First-principles data

AgBr4ClPb2 [C2/m], In incorporated on the Pb sublattice (In_Pb), substituted fraction x = 1/6 by PBEsol -> total magnetic moment per cell 0.995 μ_B, max. atomic spin moment m_s 0.313 μ_B
CdMg3O6Zn2 [Pmm2], Hg incorporated on the Zn sublattice (Hg_Zn) (site 1 of 2), substituted fraction x = 1/8 by CAM-B3LYP -> computed max. energy gap near E_F 5.443 eV, computed energy separation between the highest filled and lowest empty states 5.443 eV